DFT results

| formula | space group | functional | result |
|---|---|---|---|
| L12 CoPt3 | - | DFT (r2SCAN) | density 18.44 g/cm³; energy above competing phases -4 meV/atom; cohesive energy 5.58 eV/atom; states at Fermi level 0.79 per eV per atom |
| CsCuCl2 | I-42d | DFT (PBE) | density 3.77 g/cm³; cohesive energy 2.99 eV/atom |